Calculated properties

TaWTi₂C₄ (space group Pmm2) by PBEsol → lowest ω_opt(Γ) (< 0 if imaginary) 47.47 cm⁻¹
LaGe₂NbO₈ (space group I4̄m2) by PET-OMat-S (machine-learned potential) → G_Hill 57.36 GPa, aggregate Young's modulus Y (VRH) 153.7 GPa, C11 271.4 GPa, C12 58.39 GPa, C13 110.4 GPa, C33 368.4 GPa
Zr4Au (space group I4/mmm) by MACE-MPA-0 (machine-learned potential) → formation energy -0.23 eV/atom
Mo₂IrSi₃ (space group P4/mmm) by r²SCAN → density of states within about 0.2 eV of the Fermi energy 0.582 states/eV per atom, Drude plasma energy ħω_p averaged over directions 6.436 eV, in-plane Drude plasma frequency 6.834 eV, ωp ∥ c 5.558 eV, mean ρ0 × λ over crystal directions 7.647 10⁻¹⁶ Ω m², (ρλ)_ab 6.895 10⁻¹⁶ Ω m²
NaTlTe2 (space group P-6m2) by r²SCAN → density of states within about 0.2 eV of the Fermi energy 0.040 states/eV per atom
BaO₂ (space group Immm) by HSE06 → crystal density 5.129 g/cm3, average nearest-neighbor distance ⟨dNN⟩ 1.891 Å, lattice parameter along the a axis 4.456 Å, lattice parameter b 4.703 Å, c 5.233 Å, average of the 8 shortest interatomic distances from the Ba site 2.735 Å [experiment: BaO2 (tetragonal, I4/mmm): density 5.43 g/cm³]
FePtAl₂ (space group P4/mmm) by PBEsol → formation energy -0.72 eV/atom
Cd2Hg2ZnSe5 (space group Cm), -0.75% biaxial strain in the (001) plane by r²SCAN → lowest ω_opt(Γ) (< 0 if imaginary) 18.70 cm⁻¹
ZrZnSn₂ (space group P4/mmm) by r2SCAN+SOC → density of states within about 0.2 eV of the Fermi energy 0.503 states/eV per atom, mean magnitude of the group velocity on the Fermi surface 7.017 10⁵ m/s
CoAsS₄ (space group C2/m) by rVV10 → lowest ω_opt(Γ) (< 0 if imaginary) 133.8 cm⁻¹
Zr2CoNi (space group P21/m), -0.5% biaxial strain in the (001) plane by SCAN+rVV10 → theoretical bandgap energy 0.00 eV
LaTeF (space group P6₃/mmc) by r²SCAN → atomic volume 24.3 Å³ per atom
Al6P2AsSb3 (space group P3m1) by SevenNet-l3i5 (machine-learned potential) → atomic volume 25.7 Å³ per atom
ordered WAl₀.₅Ga₀.₅S₄ (space group Cm) by SevenNet-0 (machine-learned potential) → G_Hill 30.18 GPa, aggregate Young's modulus Y (VRH) 78.97 GPa, max. Γ phonon freq. (computed cell) 430.1 cm⁻¹, mixing energy relative to WAlS₄ and WGaS₄ in the C2/m structure 0.334 meV per atom, isotropic Poisson ratio (VRH) 0.308, speed of sound (longitudinal, polycrystalline) 4.681 km/s
ScZr₃C (space group Pm3̄m) by r²SCAN → lowest ω_opt(Γ) (< 0 if imaginary) 130.8 cm⁻¹
La₆AsP₃Se₂ (space group C2) by HISS+SOC → density of states within about 0.4 eV of the Fermi energy 0.264 states/eV per atom
Cu2TlGaSe4 (space group I-4) by PET-OMAD-S (machine-learned potential) → atomic volume 23.2 Å³ per atom
YGaH₆ (space group R3̄m) by rVV10 → density of states within about 0.2 eV of the Fermi energy 0.083 states/eV per atom
hexagonal perovskite BaNiO₃, -3% uniaxial strain along [0001] by LDA → strain energy Es 9.710 meV per atom, uniaxial stress (+ tensile, − compressive) -8.183 GPa
ordered In₀.₂Ga₀.₈P₀.₄Sb₀.₆ (space group R3m) by HSE12 (remark: doubtful) → theoretical Eg^dir 0.273 eV
Ni₂CuIn (space group P4/mmm) by PET-OMAD-S (machine-learned potential) → G_Hill 62.81 GPa, aggregate Young's modulus Y (VRH) 166.2 GPa, C11 214.8 GPa, C12 113.7 GPa, C13 137.4 GPa, C33 200.9 GPa
ordered AgInSe₀.₅S₀.₅Te (space group C2) by SevenNet-0 (machine-learned potential) → atomic volume 31.1 Å³ per atom
AgCu₂AsO₄ (space group I4̄2m) by PBEsol → formation energy -0.62 eV/atom
Ti₄Ga₃Hg (space group I4/mmm) by MACE-MPA-0 (machine-learned potential) → bulk modulus B 126 GPa